Simulation summary

r2SCAN predicts that Nb on Ga's site in GaAl7N8 (space group Cm) (an ordered alloy) has a distance from the Nb atom to its nearest neighbour, N (charge +2) of 1.95 Å, a displacement of the Nb atom from the lattice site (charge +2) of 0.05 Å, a distance from the Nb atom to its nearest neighbour, N (charge +1) of 1.98 Å, a displacement of the Nb atom from the lattice site (charge +1) of 0.16 Å, a distance from the Nb atom to its nearest neighbour, N (charge 0) of 2.05 Å and a displacement of the Nb atom from the lattice site (charge 0) of 0.27 Å.